Q: What does DD-PBE0 give for V_O in a-In-Sn-Zn-O (In:Sn:Zn = 1:1:1) (remark: a learned potential made the glass; leaves out levels buried in the valence band; some of its traps are shallow in r2SCAN, and may ionise in a larger cell)?
A: The σ_sites of the occupied KS defect level, charge 0 is 0.33 eV.

Q: What does ωB97M-V/SMD//B3LYP-D4 give for the third transition state in the aqueous cleavage of the Si-Ge bond of Si(GeH3)2(OH)-GeH3 (a cluster model of SiGe) by HF2⁻ with NH4⁺ (3 further explicit waters, etchant at 1 mol/L, its parts already together, associative path; at this point: 2 H transfers)?
A: The IAO atomic charge at the Si centre is 1.17 e and the IAO charge on the leaving Ge is -0.13 e.

Task: estimate the HSE06 ΔSCF on r2SCAN geometries result for a complex of Mg substituting for Ti and Al substituting for Ti (Mg_Ti–Al_Ti) in rutile TiO2 (P4_2/mnm) (charge -3, atom: Mg with 6 O at 2.03 to 2.07 Å, part of the defect) (remark: such values missed their lab check, which had only other elements; the frozen core may make Mg's shifts 10 to 20% too large).
Answer: Mg 2p core-level binding energy shift relative to substitutional Mg on the Ti site in charge state -2 -0.02 eV

Task: estimate the PBEsol ΔSCF on r2SCAN geometries result for a W atom (bonded to 1 H at 1.86 Å and 10 W at 2.69 to 3.28 Å; bonded to the added H; 3.1 Å into the electrode from the electrode's outer plane that the polarization points towards) at interstitial H (3.1 Å into the electrode from the electrode's outer plane that the polarization points away from) in a stack of orthorhombic Hf0.5Zr0.5O2 between W(001) electrodes with 6.0 more O per nm² (remark: atoms' shifts narrowly missed their lab check; one small model of the interface; the stack has a lower, rebuilt form).
Answer: W 4f7/2 BE (vs. EF, calibrated to one measured line) 31.15 eV, W 4f CLS vs. the average BE in the defect-free electrode interior 0.10 eV, W 4f core-level shift in the initial-state approximation, relative to the average for atoms inside the electrode in the absence of the defect 0.11 eV and W 4f CLS, final-state part (ref. electrode interior mean, no defect) -0.01 eV

Task: estimate the DFT (PBEsol) result for the band of the O-H stretch of hydrogen-bonded OH bonded to Si (one mode per cell) at the reacting site after the step O-SiMe3* + AlMe2(OiPr) → O-AlMe(OiPr)* + SiMe4 (earlier: SiMe3(NMe2) binds at O-H and loses NMe2 as HNMe2) on low-cristobalite SiO2(101) (single-silanol coverage: 4.9 nm⁻²) (1.6 nm² surface cell) (remark: such values missed their lab check in r2SCAN+rVV10; the product may have lower forms).
Answer: harmonic frequency 2570 cm-1

Q: What does DFT (r2SCAN) give for an O atom (bonded to 3 Ga; 2.70 Å from the defect) at an O vacancy (charge 0; the missing O was bonded to 1 In and 2 Ga; nearest metals In at 1.6 Å, Ga at 1.7 Å, Ga at 2.4 Å, Ga at 3.2 Å and Ga at 3.7 Å) in amorphous In-Ga oxide (In:Ga = 1:2) (remark: such values missed their lab check; a learned potential made the glass)?
A: The ¹⁷O quadrupole coupling C_Q (eQV_zz/h) is 5.01 MHz and the EFG asymmetry parameter η is 0.28.

Q: What does LAK on r2SCAN geometries give for an O atom (neighbours In at 2.11 Å (which has 5 O), In at 2.15 Å (6 O), In at 2.26 Å (6 O); 2.81 Å from the defect) at an O vacancy with one H 2.5 Å away (charge -1; as H on metal; the missing O was bonded to 4 In; the metals nearest to the vacant site are In at 1.6 Å, In at 1.9 Å, In at 2.4 Å, In at 2.6 Å and Zn at 3.6 Å) in amorphous In-Zn-O with In:Zn = 2:1 (remark: such values missed their lab check; a learned potential made the glass; it may ionize in a larger cell; metals trap two of the electrons, and in HSE06 such forms are almost never as stable as charge +1)?
A: The ¹⁷O quadrupole coupling C_Q (eQV_zz/h) is 2.79 MHz and the EFG asymmetry parameter η is 0.24.

Q: What does r2SCAN on r2SCAN+rVV10 geometries give for a free-standing (100) film of 6 cation layers cut from α-PbO2-type (Pbcn) GeO2 (indexed on a 4.3 × 5.3 × 4.8 Å cell, with 1 H2O taken up on each face per 25 Å² cell) (remark: the same calculation in r2SCAN+rVV10 missed its lab check)?
A: The surface energy γ (mean of both faces, relative to the crystal and free H2O at 0 K) is 0.51 J/m2 and the adsorption energy per H2O relative to the bare film (negative if favorable) is -2.061 eV.

Task: estimate the DD-r2SCAN + one-dimensional multiphonon theory with HSE06 coupling result for interstitial C next to interstitial O in 4H-SiC (P63mc) (net spin 0 μB at charge 0 and 1 μB at charge -1, in a metastable form at charge 0) (remark: such values missed their lab check badly, and real capture can be far faster).
Answer: direct multiphonon electron capture cross-section at 300 K, charge state 0 5.5e-19 cm²

Task: estimate the HISS result for Hf on Si's site next to Mg on Si's site in β-Si3N4 (P63/m) (net spin 0 μB at charge 0 and 1 μB at charge -1).
Answer: total mass-weighted distortion ΔQ (0/-1) 4.48 amu^½ Å and largest shift in atomic position between the relaxed 0 and -1 charge states 0.88 Å

Q: What does PBEsol on r2SCAN geometries give for Fe substituting for Mo (Fe_Mo) in molybdenum silicide Mo3Si (Pm-3n)?
A: The Fe site moment, m(Fe) is 1.33 μB.

Q: What does BEEF-vdW on rev-vdW-DF2 geometries give for an ordered monolayer of the carboxylic acid C7H5F9O2 (R-COOH → RCOO* + ½ H2, R = 1H,1H,2H,2H-perfluorohexyl) on clean RuAl(110) (remark: not checked against measurements; r2SCAN+rVV10's magnetism here may be an artefact; a small difference, which magnifies errors)?
A: The reaction energy per additional molecule as coverage goes from 2.28 to 2.66 nm⁻² (negative if favourable) is -1.1 eV and the reaction energy per additional molecule as coverage goes from 2.66 to 3.19 nm⁻² (negative if favourable) is -2.2 eV.

Task: estimate the DFT (r2SCAN) result for the tantalum carbide TaC (Fm-3m) (under uniaxial tension along [110], all other stress components relaxed) (remark: not checked against measurements; in r2SCAN an instability sets in before the peak).
Answer: nominal tensile strain at the stress maximum 37.5 %

Q: What does r2SCAN+rVV10//rev-vdW-DF2 give for SiH4(ads) → SiH3(ads) + H(ads) on acetylacetonate-covered Ir(211) (1.6 ligands/nm²) (1.82 nm² cell, acac: acetylacetonate) (remark: the same calculation in rev-vdW-DF2 missed its lab check on clean surfaces' barriers; the layer has a lower arrangement that the search missed; counts from the reactant's rearranged layer; the search may have missed a lower arrangement of the layer; the saddle is mainly another motion than the bond's breaking; further bonds break past the saddle)?
A: The ETS − E(gas-phase reactant) is 0.08 eV.

Task: estimate the DFT (r2SCAN) result for the C interstitial (C_i) in ruthenium oxide RuO2 (P4_2/mnm) (metastable site, C coordinated by 3 O, Ru host atoms relaxed off their lattice sites, 1.12 Å from nearest ideal Ru site) (remark: run without spin, though r2SCAN would give the crystal moments; rough, from a coarse k-mesh).
Answer: Ω_rel 5.8 Å³

Task: estimate the DFT (PBEsol) result for Zr impurity at the Σ5 (310)[001] symmetric tilt grain boundary in face-centered cubic Rh (1 solute atom per 0.91 nm²) (remark: only its sign in r2SCAN was checked against measurements).
Answer: change in ideal work of separation per segregant atom, Rice-Wang thermodynamic model, segregant remaining at its as-fractured site (negative if embrittling) 0.48 eV

Task: estimate the ωB97M-V/SMD//B3LYP-D4 result for the third intermediate in the aqueous cleavage of the Si-O bond of SiH(OSiH3)2-OSiH3 (a cluster model of hydrogen silsesquioxane) by HF2⁻ (3 further explicit waters, etchant at 1 mol/L, associative path; at this point: adduct).
Answer: Si-O Wiberg bond order (bond to the leaving group) 0.36, IAO atomic charge at the Si centre 1.66 e, IAO charge on the leaving O -0.89 e and Si-F Wiberg bond order (new bond) 0.51

Q: What does harmonic transition-state theory on r2SCAN+rVV10//rev-vdW-DF2 give for N2O* → N2* + O* on Mo(110) precovered with 4.5 N(CH3)2/nm² (supercell area of 1.12 nm²) (remark: the same calculation in rev-vdW-DF2 missed its lab check on clean surfaces' barriers; the barrier may be far too high, as the path may not begin at the reactant's lowest pose; the barrier may be far too high, as the top wasn't joined to the reactant; no saddle, as the path falls straight to the products)?
A: The lg(k_rev/s⁻¹) at 300 °C, site-normalised, unit coverages is -22.1.

Task: estimate the r2SCAN+rVV10 result for the reaction Si-Si + CH3OH → Si-OCH3 + H-Si of one molecule with one Si-Si bond in amorphous hydrogenated silicon carbide (a-SiC:H) containing 42 at.% hydrogen (Si40C44H60 model) (at one 2.39 Å bond picked for a low transition state, with the attacked Si bonded to 2 C and 2 Si, and the leaving Si to 1 H, 2 C and 1 Si at angles of 98°, 116° and 116° to the bond, before the molecule comes) (remark: the glass is a bond-switching model).
Answer: attacked-Si Bader charge 1.65 e and Bader charge q(Si) of the leaving atom 2.00 e

Task: estimate the HISS result for C substituting for Al (C_Al) in 2H-AlN (total magnetization (μB): 0 for q = +1, 1 for q = 0) (remark: such values missed their lab check).
Answer: Franck–Condon relaxation energy in charge state +1 after a vertical transition from charge state 0 1.43 eV

Task: estimate the harmonic transition-state theory on optB88-vdW//rev-vdW-DF2 result for Co(CO)2(NO)(a) → Co(CO)(NO)(a) + CO(a), CoSi2(110), Co/Si termination (remark: the same calculation in rev-vdW-DF2 missed its lab check on barriers; the saddle has no imaginary mode on a rigid slab).
Answer: log10 kf(200 °C) in s⁻¹ 12.2, log10 kf(300 °C) in s⁻¹ 12.2, log10 kf(400 °C) in s⁻¹ 12.3 and lg(k_rev/s⁻¹) at 300 °C, site-normalised, unit coverages 8.1

Q: What does PBE0-D3(BJ)/SMD//B3LYP-D4 give for the oxidation of the Ge-Sn bond in the GeSn cluster model GeH2(OH)-SnH3 by aqueous peracetic acid (one-step oxidation pathway at c_etchant = 1 M, model with 3 additional explicit H₂O) (remark: this method missed its lab check; another saddle is lower in this method)?
A: The log10 of the Eyring rate constant per bond (s⁻¹) at 25 °C and 1 M etchant is -6.1.

Task: estimate the hybrid DFT (HSE06) result for Ni on In's site in InAlP2 (P-4m2) (remark: this method missed its lab check on levels).
Answer: ZPL energy for electron capture by the 0 charge state 1.89 eV, Franck-Condon shift dFC for capture of an electron by a center of charge 0 0.22 eV, average phonon energy for electron capture in charge state 0 38 meV, lower bound to the Huang-Rhys S factor for electron capture at a centre in charge state 0 5.9, classical nonradiative multiphonon (NMP) barrier for electron capture in charge state 0 3.13 eV and vertical emission energy for radiative electron capture by the 0 state 1.67 eV

Task: estimate the harmonic transition-state theory on r2SCAN+rVV10//rev-vdW-DF2 result for Al(CH3)3* → Al(CH3)2* + CH3* on F-precovered, Al-terminated Al3Ta(110) (15.1 F/nm²) (supercell area of 1.4 nm²) (remark: the same calculation in rev-vdW-DF2 missed its lab check on clean surfaces' barriers; the surface itself rearranges; the layer rearranges into a lower form than its reference; the layer has a lower arrangement that the search missed; counts from the reactant's rearranged layer; the top may be too high, as its layer is in a higher form than the reactant's; the search may have missed a lower arrangement of the layer; may include a further rebuilding of the surface; the path may rise further; only an estimate, as no saddle converged; may be too fast, as any rise to the separated fragments isn't counted).
Answer: log10 kf(200 °C) in s⁻¹ 5.5, log10 kf(300 °C) in s⁻¹ 6.8 and log10 kf(400 °C) in s⁻¹ 7.6

Task: estimate the DFT (PBEsol) result for Mn on the Ru site at the coincidence interface between RuAl(110) and Si-terminated 3C-SiC(111) (1 solute per 1.64 nm², 13:20 surface unit cell match, twist angle 16.1°, SiC strain 0.8% and -1.3%) (remark: the same calculation in r2SCAN missed its lab check; an idealized interface, with no sites tried inside the SiC).
Answer: Rice-Wang change in cleavage work per impurity atom (negative when embrittling), impurity left on the RuAl side of the cleaved interface -0.22 eV

Q: What does r2SCAN on r2SCAN+rVV10 geometries give for one H2 molecule in MgAl2O4 glass (remark: not checked against measurements; a learned potential made the glass; in some cells a lower path may be missing)?
A: The median percolation barrier for permeation through 5 glass cells, each measured from the free gas is 1.96 eV and the median percolation barrier for diffusion through 5 glass cells, each measured from its deepest site is 1.66 eV.

Q: What does transition-state theory with Eckart tunneling on ωB97M-V//ωB97X-D3(BJ) give for the gas-phase addition Mo((CH3)3CN)2(N(CH3)2)2 + HCl → Mo((CH3)3CNH)((CH3)3CN)(N(CH3)2)2Cl (remark: not checked against measurements; overstated, as the saddle lies below the reactants; may be far slower at low pressure)?
A: The log₁₀[k∞(100 °C)/(cm³ molec⁻¹ s⁻¹)] is -10.5, the log₁₀[k∞(200 °C)/(cm³ molec⁻¹ s⁻¹)] is -11.3, the log₁₀[k∞(300 °C)/(cm³ molec⁻¹ s⁻¹)] is -11.7 and the log₁₀[k∞(400 °C)/(cm³ molec⁻¹ s⁻¹)] is -12.0.

Q: What does DFT (r2SCAN) give for diffusion of interstitial Cl in Si2N2O (Cmc2_1) (path: the lowest for long-range travel along one line, charge +1) (remark: not checked against measurements)?
A: The lowest eigenvalue of the saddle-point elastic dipole tensor relative to the orientation-averaged ground state (positive for lattice expansion) is -6.4 eV, the intermediate principal value of the saddle-point elastic dipole tensor relative to the orientation-averaged ground state (positive = expansive) is -0.1 eV and the largest principal value of the saddle-point elastic dipole tensor relative to the orientationally averaged ground-state dipole tensor (positive for lattice expansion) is 3.6 eV.

Q: What does r2SCAN+rVV10 give for Pca2₁ HfO2 with Si on 3.12% and Ti on 3.12% of the cation sites (unstressed, one Hf30SiTiO64 SQS, uniform polarization inversion, SA-type oxygen displacement across the cation planes, Pbcm structure on the path) (remark: this method missed its lab check; real films switch at far lower fields)?
A: The intrinsic Ec from the steepest slope of the path (forward) is 18.8 MV/cm and the intrinsic switching field from the maximum slope of the energy path, backward is 19.6 MV/cm.

Q: What does RPBE ΔSCF on r2SCAN+rVV10 geometries give for a C atom (bonded to 3 H and N; one of 8 alike) of intact adsorbed Hf(NMe2)4 on clean W(110) (coverage 0.88 × 10¹⁴ cm⁻²) (remark: not checked against measurements; at best metastable, as a reacted form is lower; the hole is probably overscreened in this small cell; a charge-transfer final state, so the main line may lie higher)?
A: The core-level C 1s binding-energy shift (relative to C bonded to 3 H and N in gaseous Hf(NMe2)4, a mean over 8 such atoms, after adding the adsorbate-free surface's work function) is 0.24 eV.

Task: estimate the hybrid DFT (HSE06) result for O substituting for Sb (O_Sb) in Al2SbAs (P-4m2) (ordered alloy).
Answer: shortest O–Al bond length, q = +1 1.73 Å, magnitude of the O displacement from its lattice site for defect charge +1 1.00 Å, shortest O–Al bond length, q = -1 1.73 Å and magnitude of the O displacement from its lattice site for defect charge -1 1.23 Å

Task: estimate the DFT (r2SCAN) result for a complex of a vacancy on the O sublattice and Mg substituting for Hf (V_O–Mg_Hf) in hafnium zirconium oxide HfZrO4 (Pc) (2Hf+2Zr-coordinated O site (mean 2.19 Å), net spin polarization 1 μB in the -1 charge state and 0 μB in the -2 charge state, -1 state taken in its metastable configuration) (remark: the host also self-traps holes; such energies were too low in their lab check).
Answer: classical (Franck-Condon) emission energy for radiative hole capture at charge -2 2.72 eV and vertical hole photoionization energy of the defect in charge state -1 4.37 eV